Computed values

| Compound | Space group | Case | Theory | Remark | E_vac − E_VBM [eV] |
|---|---|---|---|---|---|
| α-KHF2 | I4/mcm | (100) surface, ending in half a plane of KH over F, from the bulk band edges | HSE06 hybrid DFT | - | 8.95 |
| Ge₃As₂Se₆ | R3̄m, rhombohedral | (0001) slab, Se-terminated, with As beneath, from the bulk band edges | r²SCAN+rVV10 | - | 4.84 |
| C₆H₁₂N₂O₆P₂Zn₂ | P2₁/c, monoclinic | (001) slab, Zn-terminated, with O beneath, from the bulk band edges | r²SCAN+rVV10 | - | 7.36 |
| NbBr4 | C2/m | (20-1) surface, ending in 3 Br over Br, from the bulk band edges | HSE06 hybrid DFT | - | 6.81 |
| CdBeS2 | I-42d | (001) surface, ending in Cd (out of CdBe) over 2 S, from the bulk band edges | r2SCAN meta-GGA | - | 5.64 |
| Ta₂La₂SrN₆ | I4/mmm, tetragonal | (001) slab, terminated by half a layer of Sr, with 2 N beneath, from the bulk band edges | HSE06 hybrid DFT | The ionisation energy lies outside the usual range, so it may be wrong | 1.28 |
| C₁₀H₁₀Cl₄MnN₂ | C2/c, monoclinic | (110) slab, HCl-terminated, with Mn beneath, from the bulk band edges | HSE06 hybrid DFT | - | 7.01 |
| Zn₂Cu₂Ca₃As₄ | P3̄m1, trigonal | (0001) slab, Zn-terminated, with As beneath, from the bulk band edges | HSE06 hybrid DFT | - | 3.88 |
| Ru₃LuO₉ | P2₁/m, monoclinic | (001) slab, O-terminated, with 2 Ru beneath, from the bulk band edges | r2SCAN meta-GGA | - | 5.47 |
| Zn3(AsO4)2 | P21/c | (001) surface, ending in half a plane of Zn over O, from the bulk band edges | HSE06 hybrid DFT | - | 8.26 |
| Ti2Pt2GaBi | I-42d | (112) surface, ending in GaBi over Pt, from the bulk band edges | HSE06 hybrid DFT | - | 5.05 |
| ZrRhBi | F-43m | (111) surface, ending in Zr over Rh, from the bulk band edges | HSE06 hybrid DFT | - | 3.80 |
| Ti₂Lu₂O₇ | C2/m, monoclinic | (111) slab, O-terminated, with O and Lu beneath, from the bulk band edges | HSE06 hybrid DFT | - | 7.43 |
| Ni₂Ag₂TeO₆ | C2/m, monoclinic | (001) slab, terminated by half a layer of Ag, with 3 O beneath, from the bulk band edges | r²SCAN+U | - | 3.72 |
| AlInP₂ | I4̄2d, tetragonal | (110) slab, P-terminated, with InAl beneath, from the bulk band edges | r2SCAN meta-GGA | - | 5.70 |
| InZn₂SbO₆ | R3, rhombohedral | (112̄0) slab, terminated by 2 O, with O beneath, from the bulk band edges | r2SCAN meta-GGA | - | 7.63 |